AgInCuSn (No. 31) by DFT-PBEsol => lattice constant a 4.113 Å, lattice constant b 5.339 Å, lattice constant c 7.236 Å, density 8.464 g/cm³, mean distance to the nearest neighbour 2.693 Å, shortest distance from Sn to its first shell of neighbours 2.713 Å
ordered InTe0.5Se0.25S0.25 (No. 156) by r²SCAN+D3(BJ)-ATM+SOC => hole mass (harmonic mean over directions) 0.143 m_e